DFT results

formula & space group & system & method & result \\
\hline
Ni11Ir24Sb & Pmmm & - & r²SCAN & volume 13.3 Å³ per atom \\
rhombohedral ZnSnBrF₃ & R3m & - & r²SCAN+rVV10 & density ρ 3.79 g/cm3; E_coh 3.60 eV per atom \\
LaGa4Ge2 & C2 & (100) surface & r²SCAN & electron work function 3.93 eV \\
K2Zn(SO4)2·6H2O & P21/c & - & an optimally tuned hybrid (PBE-based) & tuned short-range exact-exchange mixing parameter 37.2 %; Wannier function spread (tuning orbital) 2.18 Å² \\
rhombohedral NdSc₇Hf₈N₁₆ & R3̄m & compare: mixture & LDA against the same mixture relaxed again & LDA energy relative to the mixture of competing phases 32 meV per atom \\
PtTi11O24 & Cm & - & r²SCAN & shear modulus G 65 GPa; Young's modulus 176 GPa \\
trigonal Sr₃Nb₆Cl₂F₁₈ & P3̄m1 & - & r²SCAN & magnetic moment 0.00 μB per atom \\
monoclinic PbZn₈Ge₃O₁₆ & P2 & - & r²SCAN & density ρ 6.56 g/cm3; energy relative to competing phases 20 meV per atom; E_coh 4.16 eV per atom \\
Sc3SiB5 & Cmcm & element: Si & r²SCAN & E_surf for the lowest-energy termination of the most easily formed face 0.47 J m⁻²; work function Φ for the most stable facet and termination 5.17 eV; proportion of silicon on the lowest-energy crystal face as viewed from above 93 % \\
hexagonal Ta₃InC₂S₂ & P6₃/mmc & - & r²SCAN & magnetic moment 0.00 μB per atom \\
monoclinic Lu₄TaC₄ & C2/m & - & r²SCAN & density ρ 11.27 g/cm3; energy relative to competing phases 47 meV per atom; E_coh 6.76 eV per atom; total density of states (TDOS) at EF 0.29 per eV per atom \\
orthorhombic SiSe2 & Ibam & - & HSE & theoretical lowest direct bandgap 2.86 eV \\
orthorhombic LiHf₂N₃ & Immm & neutral vacancy on the N sublattice, nitrogen-rich environment & r²SCAN & E_f 3.36 eV \\
tetragonal Mg₁₇OsS₁₈ & P4/mmm & - & r²SCAN+rVV10 & shear modulus G 59 GPa; Young's modulus 143 GPa \\
tetragonal MgHg₄SeS₄ & I4̄ & - & r²SCAN & shear modulus G 15 GPa; Young's modulus 42 GPa \\
trigonal Ni₁₂Cu₂Al₁₃Ge₂ & P3̄m1 & (0001)-oriented surface & r²SCAN & Cl adsorption energy (r2SCAN) -0.34 eV \\